Computed values

We ran r2SCAN meta-GGA on substitutional fluorine on the sulfur site (F_S) in NiAs-type TiS (1 in 18) and found that its electronic density of states near the Fermi level (within about 0.4 eV) is 0.671 states/eV per atom.

We ran GGA-PBEsol on a neutral vacant carbon site (Va_C) in Ti4AuC2As (P-6m2, #187) (32-atom cell) and found that its electronic density of states near the Fermi level (within about 0.4 eV) is 0.665 states/eV per atom.

When LaPtNiAl (R3m, #160) is calculated with vdW-DF2, the electronic density of states near the Fermi level (within about 0.4 eV) is 0.595 states/eV per atom.

When a neutral vacant rhodium site (Va_Rh) (11-fold site) in ScRh6As4 (P-6m2, #187) (33-atom cell) is calculated with rev-vdW-DF2, the electronic density of states near the Fermi level (within about 0.4 eV) is 0.532 states/eV per atom.

When a neutral vacant lanthanum site (Va_La) in La2YSb2 (P4/mbm, #127) (30-atom cell) is calculated with r²SCAN+SOC, the electronic density of states near the Fermi level (within about 0.4 eV) is 0.738 states/eV per atom.

We ran HSE06 hybrid DFT on a neutral vacant rhodium site (Va_Rh) (next to 12 Rh) in Rh7Ga (Fm-3m, #225) (32-atom cell) and found that its electronic density of states near the Fermi level (within about 0.4 eV) is 0.661 states/eV per atom.

We ran HSE06 hybrid DFT on a neutral Ge vacancy (5-fold site) in Ca2Pt4CuGe3 (P-4m2) (30-atom cell) and found that its electronic density of states near the Fermi level (within about 0.4 eV) is 0.382 states/eV per atom.

We ran r2SCAN meta-GGA on substitutional copper on the nickel site (Cu_Ni) (next to 12 Al) in Ni3Al8 (C2/m, #12) (1 in 9) and found that its electronic density of states near the Fermi level (within about 0.4 eV) is 0.441 states/eV per atom.